At the PBE level, HfTaVO6 (space group P312) shows an E_f of -2.8 eV atom⁻¹.
According to r2SCAN+D4, C8H6O4S2 (space group P-1) has an E_f of -0.4 eV atom⁻¹.
According to r2SCAN, TaCoB (space group Pnma) (no spin) has an E_f of -0.6 eV atom⁻¹.
According to r2SCAN, LiAcTiO4 (space group P4/nmm) has an E_f of -3.3 eV atom⁻¹.
According to r2SCAN, MgZr3Pd4 (space group Im-3m) has an E_f of -0.6 eV atom⁻¹.
According to r2SCAN+D4, P4OS3 (space group R3m) has an E_f of -0.4 eV atom⁻¹.
According to r2SCAN, KBS2O8 (space group I-4) has an E_f of -1.7 eV atom⁻¹.
According to r2SCAN, TlCu2TiF9 (space group Cmm2) has an E_f of -2.5 eV atom⁻¹.